[r2SCAN+rVV10] amorphous HfO2 with 6.7 OH per nm², carrying the product of Ru(chd)(CO)3 → Ru(chd)(CO)2* + CO, H2 adsorbed, 1.19 nm² cell (remark: one patch of a glass that a learned potential made): closest H···H contact between the adsorbed molecule and the surface = 2.27 angstrom, net Bader charge of the adsorbed molecule = 0.00 e
[r2SCAN+rVV10] Si-CH₃-terminated amorphous SiO₂ (4.1 groups per nm²), bis(ethylbenzene)molybdenum adsorbed, lateral cell area: 1.45 nm² (remark: one patch of a glass that a learned potential made; the slab may have a lower form): closest H···H contact between the adsorbed molecule and the surface = 2.17 angstrom, net Bader charge of the adsorbed molecule = 0.02 e